Calculated properties

With harmonic transition-state theory on optB88-vdW//rev-vdW-DF2, we obtain for the reaction Rh(Me-amd)(CO)2* + O* → Rh(Me-amd)(CO)* + CO2* on Rh(111) precovered with 10.2 O per nm² (1.57 nm² cell, Me-amd: N,N'-dimethylacetamidinate) (remark: the same calculation in rev-vdW-DF2 missed its lab check on clean surfaces' barriers; the barrier may be too high, as the path starts above the reactants' lowest state; the barrier may be too low, as DFT didn't follow the whole path; a lower path may have been missed; DFT didn't follow the whole path; may be too fast, as any rise to the separated fragments isn't counted) a log10 of the forward reaction rate per site in s⁻¹ at unit coverages and 200 °C of -0.6, a log10 of the forward reaction rate per site in s⁻¹ at unit coverages and 300 °C of 1.8 and a log10 of the forward reaction rate per site in s⁻¹ at unit coverages and 400 °C of 3.5.
Calculations on the surface reaction MoO2I2(ads) + H(ads) → MoO2I(ads) + HI(ads) on Mo(321) bearing 10.8 preadsorbed H per nm² (1.11 nm² cell) with harmonic transition-state theory on RPBE//rev-vdW-DF2 (remark: the layer rearranges into a higher form than its reference, and a lower one may exist; it may split as it lands; the path's real top is probably higher; only an estimate, as no saddle converged; may be too fast, as any rise to the separated fragments isn't counted) yield a log10 of the forward reaction rate per site in s⁻¹ at unit coverages and 200 °C of -7.5, a log10 of the forward reaction rate per site in s⁻¹ at unit coverages and 300 °C of -3.8 and a log10 of the forward reaction rate per site in s⁻¹ at unit coverages and 400 °C of -1.1.